Simulation summary

We ran r2SCAN on rhombohedral SrCaNBr (R3̄m) and found that its lowest q = 0 optical phonon frequency ν_opt (minus sign if imaginary) is 52.28 cm⁻¹, its orientationally averaged electronic relative permittivity ε_r,∞ is 4.574, its zero-frequency electronic refractive index (directional average) is 2.139 and its signed birefringence (n_ε − n_ω) is -0.045.
We ran HSE06 on tetragonal Mg₂HfPt₃ (P4/mmm) and found that its lowest q = 0 optical phonon frequency ν_opt (minus sign if imaginary) is 73.89 cm⁻¹.
When rhombohedral Ga₂Se₂Te (R3̄m) is calculated with r2SCAN+SOC, the N(E) within ~0.2 eV of E_F is 0.252 states/eV per atom.
In experiments on unstrained AgAlS2 (chalcopyrite, I-42d), the band gap is 3.13 eV. We ran DD-RSH-CAM on rhombohedral AgAlS₂ (R3̄m) (ε_biax = +1% in the (0001) plane) and found that its computed direct gap E_g,dir is 3.432 eV.
We ran HSE06 on InTaO4 (Cmmm) (on the lattice of GaTaO4) and found that its computed direct gap E_g,dir is 4.539 eV.
We ran AM05 on monoclinic Sn₃Ge₃SeSTe₄ (Cm) (remark: doubtful: the gap is so narrow that the bands may be inverted) and found that its reciprocal of the direction-averaged inverse hole effective mass is 0.143 m₀.
We ran LDA on trigonal ZnI₂ (P3̄m1) (fixed ZnAt₂ cell) and found that its lowest q = 0 optical phonon frequency ν_opt (minus sign if imaginary) is 50.57 cm⁻¹.
We ran r2SCAN on half-Heusler TiRhBi and found that its cell volume per atom is 20.2 Å³/atom.
We ran MACE-MPA-0 (machine-learned potential) on trigonal Ba₂AgAu (P3m1) and found that its elastic stiffness c44 is 4.53 GPa, its polycrystalline Poisson's ratio ν (Hill average) is 0.304, its v_L (polycrystal) is 1.849 km s⁻¹, its v_t (polycrystal) is 0.981 km s⁻¹ and its Debye temperature (elastic) is 91.30 K.
When hexagonal LuAuO₂ (P6₃/mmc) is calculated with mBEEF, the reciprocal of the direction-averaged inverse hole effective mass is 0.717 m₀.
We ran HSE06 on tetragonal CsMgTlF₄ (I4mm) and found that its formation energy is -2.89 eV atom⁻¹.
We ran HSE06 on trigonal Hf₂ZrCN₂ (P3m1) and found that its bulk modulus K is 263 GPa.